Simulation summary

Task: estimate the DFT (r2SCAN) result for trigonal Sc$_{3}$Ni$_{2}$Cu (#164).
Answer: lattice parameter a 4.490 Å, unit cell dimension c 11.01 Å, ρ 5.456 g cm⁻³, mean nearest-neighbour distance 2.720 Å, minimum distance from Cu to its nearest neighbors 2.745 Å and d$_{max}$ from Cu to its first coordination shell 2.791 Å

Q: What does MACE-MPA-0 (machine-learned potential) give for cubic BaSrCrSnO$_{6}$ (#216) (biaxially strained by -3% in the (001) plane)?
A: The V/N is 12.8 A^3/atom.

Q: What does rev-vdW-DF2 give for orthorhombic iodine pentafluoride (IF$_{5}$) (#36)?
A: The theoretical band-gap energy is 4.24 eV.

Task: estimate the hybrid DFT (HSE06) result for rhombohedral Sc$_{4}$RhCo$_{2}$Cd (#166).
Answer: electronic DOS in a window of about ±0.2 eV centered on the Fermi energy 0.471 states/eV per atom, near-E$_{F}$ spin polarization 6.69 % and maximum site-projected spin moment 1.853 μB

Task: estimate the PET-OMat-S (machine-learned potential) result for hexagonal Ni$_{3}$AuIn$_{2}$ (#191).
Answer: lowest ω$_{opt}$(Γ) (< 0 if imaginary) 32.95 cm-1

Task: estimate the DFT-PBEsol result for ilmenite-type zinc metagermanate (#148) (biaxially strained by -0.75% in the (11$\bar{2}$0) plane).
Answer: onset of the high-absorption region (α ≥ 10/μm) 4.073 eV, reflectance at 589 nm 13.81 %, optical constant n at 589 nm 2.183, k at 589 nm 0.000, optical constant n at 193 nm 2.284 and k at 193 nm 0.713

Task: estimate the HSE06+D3(BJ) result for C28H16S2 (P21/c).
Answer: theoretical minimum direct band gap 2.871 eV

Task: estimate the MACE-MPA-0 (machine-learned potential) result for tetragonal IrCoIn$_{2}$ (#123).
Answer: compression modulus 146 GPa

Q: What does r2SCAN+rVV10 give for trigonal WSeTe (#156)?
A: The V/N is 23.4 A^3/atom.

Q: What does BEEF-vdW give for trigonal ordered NbReS$_{2.5}$Te$_{1.5}$ (#156)?
A: The electronic DOS in a window of about ±0.4 eV centered on the Fermi energy is 0.794 states/eV per atom.

Q: What does r2SCAN+D3(BJ) give for trigonal ordered MoReS$_{2.5}$Te$_{1.5}$ (#156)?
A: The ΔH$_{f}$ is -0.44 eV per atom.

Q: What does DFT-PBEsol give for Pb3CdSSe3 (P4mm) (-0.5% biaxial strain in the (001) plane)?
A: The E$_{strained}$ − E$_{unstrained}$ is 0.696 meV atom⁻¹ and the average in-plane stress (tensile positive) is -0.750 GPa.

Task: estimate the WC result for CdZn5S6 (R3).
Answer: conduction-band effective mass 0.16 m₀

Task: estimate the BEEF-vdW result for orthorhombic Ru$_{3}$Co$_{2}$Rh$_{3}$ (#25) (at 5 gigapascals).
Answer: electronic DOS in a window of about ±0.2 eV centered on the Fermi energy 1.296 states/eV per atom, near-E$_{F}$ spin polarization 5.88 % and maximum site-projected spin moment 1.483 μB

Q: What does DFT (r2SCAN) give for V2WSi6 (C222) (-2% uniaxial strain along [001])?
A: The V/N is 12.7 A^3/atom.

Q: What does hybrid DFT (HSE06) give for tetragonal TiMo$_{4}$ (#87)?
A: The theoretical band-gap energy is 0.00 eV.